Calculated properties

[RS-DDH] AlSbSiSe (space group P3m1): theoretical electronic band gap = 1.51 eV
[PET-OMAD-S (machine-learned potential)] CaY3Pt4Zn2 (space group C2, No. 5), using the CaY3Pt4Cd2 cell parameters (remark: without LO-TO splitting): highest Γ-point phonon frequency = 226 cm⁻¹
[HSE06] RbMg3ZnPAs2 (space group Pmm2, No. 25): theoretical electronic band gap = 1.81 eV
[r2SCAN] Rb2TeBr4I2 (space group I4/m, No. 87): heat of formation = -1.22 eV per atom
[PBEsol] FeRh4Ge3 (space group P4/mmm), on the lattice of FeCo4Ge3: magnetic moment = 0.42 μ_B/atom
[LDA] CsZnSbBr5Cl (space group P1, No. 1) (remark: doubtful: it includes the strain energy of another functional's geometry): mixing enthalpy with respect to P312 CsZnSbCl6 and P312 CsZnSbBr6 = -1.086 meV per atom
[LDA] chalcopyrite BeGeN2, ε_biax = +0.8% in the (001) plane: elastic strain energy = 1.078 meV per atom, mean in-plane stress σ∥ (positive = tensile) = 2.810 GPa
[AM05] TiW (space group Cmmm, No. 65): density of electronic states g(E) within roughly 0.2 eV on either side of the Fermi level = 1.398 states/eV per atom, mean magnitude of the group velocity on the Fermi surface = 4.063 10⁵ m/s